4H-silicon carbide [P63mc, #186], Fe atom occupying a C lattice site, 4H polytype, quasi-cubic (k) C site, neutral, Fe relaxed off the site, like an interstitial beside a vacancy, averaged over directions | PBEsol (partly with r²SCAN force constants) + T-matrix and Boltzmann transport (remark: the same calculation in r2SCAN missed its lab check; from a small supercell, whose images affect the defect strongly) | threshold defect concentration (lowering the lattice thermal conductivity at 300 K by 10%): 1.7e+18 cm⁻³ | threshold defect concentration (lowering the lattice thermal conductivity at 300 K by 50%): 3.1e+19 cm⁻³